Simulation summary

anatase TiO2 [I41/amd]
functional: vdW-DF-cx
theoretical energy band gap: 2.0 eV
lab value: band gap = 3.23 eV (anatase)